DFT results

| Crystal | Space group | Case | Theory | Remark | Result |
|---|---|---|---|---|---|
| TaPt₂Se₃Te₃ | P3m1 | - | rev-vdW-DF2 | - | volume 24.2 Å³ per atom |
| HfTa2SiC4 | R3m | - | r²SCAN | - | volume 10.8 Å³ per atom |
| Na₂SiSe₃ | Cmc2₁ | +1% biaxial strain in the (001) plane | GGA-PBEsol | - | electron effective mass 0.29 electron masses |
| ordered PbS₀.₅Se₀.₂₅Te₀.₂₅ | I4̄2m | - | GGA-PBEsol | - | volume 38.5 Å³ per atom |
| SrSiOSe₂ | P2₁2₁2₁ | - | r²SCAN | - | hole mass (harmonic mean over directions) 0.940 m_e |
| PtCo₂PdNi₄ | Pmmm | +1% uniaxial strain along [100] | r²SCAN | doubtful: the cells may be in different spin or electronic states, so their differences needn't come from the stated change | density of states within about 0.2 eV of the Fermi level 1.029 states/eV per atom; spin polarisation near the Fermi level -74.83 %; largest spin moment on one atom 2.068 μB |
| C₆H₁₂N₂PdS₄ | P1̄ | at 6 GPa | r²SCAN+rVV10 | - | calculated band gap 2.19 eV |
| Zr₃GeO₈ | I4̄2m | - | GGA-PBEsol | doubtful | electron effective mass 1.24 electron masses |